First-principles data

| Compound | Space group | Case | observed | Functional | Remark | Formation energy [eV per atom] |
|---|---|---|---|---|---|---|
| LuAgSb4O12 | P-1 | - | - | r2SCAN | doubtful: it includes the strain energy of another functional's geometry | -1.65 |
| Pd2NI | P42 | - | - | r2SCAN | doubtful: it includes the strain energy of another functional's geometry | 0.41 |
| BaFeO3 | Pm-3m | FM ordering | - | r2SCAN | - | -2.19 |
| W2SeTe3 | Imm2 | Imm2 order with 29% unlike pairs | - | r²SCAN+rVV10 | doubtful: it includes the strain energy of another functional's geometry | -0.19 |
| AuScTe2 | R3m | - | - | PW91 | - | -0.66 |
| GeSb2S4 | R3m | - | - | optB88-vdW | - | -0.42 |
| Co3O4 | Fd-3m | - | formation enthalpy -891 kJ/mol, or -1.319 eV/atom | PBE | not the ground state | -1.05 |
| Ni3Cu3Sn2 | R3m | - | - | PW91 | doubtful: it includes the strain energy of another functional's geometry | -0.03 |
| TaNbP2 | Imm2 | - | - | WC | - | -1.06 |
| Li2Zn | I4/mmm | - | - | PET-OMAD-S (machine-learned potential) | - | -0.09 |
| Zn2HfTiO6 | C2/m | - | - | MACE-MPA-0 (machine-learned potential) | - | -2.64 |
| Zr2N2O | P21/m | started as P21/m | - | WC | doubtful: it includes the strain energy of another functional's geometry | -2.37 |
| TiZr2HfSi4 | Pmm2 | - | - | PET-OMat-S (machine-learned potential) | - | -0.52 |
| Ti2Co3Al3 | P-4m2 | - | - | PET-OMat-S (machine-learned potential) | - | -0.35 |
| Zn2SSe | R-3m | - | - | PBEsol | - | -0.47 |
| LiGd2ZnIn2 | P-6m2 | - | - | PET-OMat-S (machine-learned potential) | - | -0.39 |